When the W_i defect in GaAs (gallium arsenide) (defect charge +2, total spin 1, approximate point group C3v) is calculated with HSE, the net spin on all the As atoms is 0.43 electrons, the net spin on all the Ga atoms is 0.13 electrons and the net spin on all the W atoms is 1.45 electrons.
We ran DD-PBE0 on HSE06 geometries on As on Ge's site next to F on O's site in rutile GeO2 (P42/mnm) (charge +1, spin 1/2, about Cs symmetry) (remark: this charge is never the stable one) and found that its net spin on all the As atoms is 0.34 electrons, its net spin on all the F atoms is 0.06 electrons, its net spin on all the Ge atoms is 0.04 electrons and its net spin on all the O atoms is 0.56 electrons.
We ran r2SCAN on HSE06 geometries on As_Si–Cl_C in 4H-silicon carbide (P6_3mc, hexagonal) (4H, charge state +1, spin 1/2, hh configuration on C and Si sites, near-Cs symmetry) and found that its net spin on all the As atoms is 0.00 electrons, its net spin on all the C atoms is 0.26 electrons, its net spin on all the Cl atoms is 0.02 electrons and its net spin on all the Si atoms is 0.71 electrons.